{"compound": "ZrNbGa4", "space_group": "F-43m, No. 216", "method": "PBEsol", "bulk modulus [GPa]": 137}
{"compound": "CaMgScIn", "space_group": "F-43m, No. 216", "method": "HSE06", "bulk modulus [GPa]": 46}
{"compound": "TlCdInCl6", "space_group": "P312, No. 149", "method": "PBEsol", "bulk modulus [GPa]": 20}
{"compound": "MgCdSeTe", "space_group": "R3m", "method": "PET-OMAD-S (machine-learned potential)", "bulk modulus [GPa]": 41}